Calculated properties

formula & symmetry & case & functional & result \\
\hline
(0001)-oriented BiRh3Mn2 surface & P-3m1, trigonal & - & r²SCAN & surface energy σ 1.32 J/m2 \\
Pt3Zr2Lu3 & P63/mcm, hexagonal & - & a learned potential, on a structure that the potential relaxed and DFT didn't & volume of the MLFF-optimized structure without DFT optimization 20.68 Å3/atom; E_f (MLIP energy and geometry, not DFT-relaxed) -0.994 eV per atom; machine-learned force field energy above the hull of competing phases (MLFF-optimised geometry, not optimised by DFT) 27 meV/atom \\
(1 0 -1)-oriented X2-Sc2SiO5 surface & C2/c, monoclinic & slab: large & the study of adsorption in HSE06 (starting from r²SCAN's structures) & adsorption energy E_ads of OH calculated with the HSE06 hybrid functional 2.00 eV \\
ZnB6N6 & P-1, triclinic & - & HSE & calculated smallest valence-to-conduction band separation at the same k-point 0.54 eV \\